Within LAK with a full core hole on r2SCAN geometries, an O atom (neighbours Ga at 1.87 Å (which has 4 O), Ga at 1.88 Å (4 O), In at 2.20 Å (6 O)) in amorphous InGaZnO4 (cooled at 270 K/ps) (defect-free, quenched sample 2, 1 eV broadening, energy scale calibrated to ZnO's measured peak) (remark: not checked against measurements; a learned potential made the glass) is found to have a maximum cross-section σ_max of the 1st of 3 O K-edge absorption peaks of 1.08 Mb, a X-ray absorption cross-section σ at the 2nd of 3 O K-edge peaks of 0.96 Mb and an O K-edge absorption cross section at the 3rd of 3 peaks of 0.32 Mb.
Within r2SCAN with half a core hole, an O atom (of a hydroxyl; neighbours Zn at 1.97 Å (which has 4 O), In at 2.15 Å (5 O), Zn at 2.24 Å (4 O); H at 1.005 Å; 1.0 Å from the defect) at interstitial H (charge +1; as a hydroxyl; nearest metals Zn at 2.4 Å, In at 2.5 Å, Zn at 2.6 Å, In at 2.7 Å and Ga at 3.0 Å) in amorphous 4:2:3 indium-gallium-zinc oxide (spectrum broadened by 1 eV, photon energies calibrated using the experimental ZnO peak) (remark: not checked against measurements; a learned potential made the glass) is found to have a maximum cross-section σ_max of the 1st of 2 O K-edge absorption peaks of 0.79 Mb and a X-ray absorption cross-section σ at the 2nd of 2 O K-edge peaks of 1.24 Mb.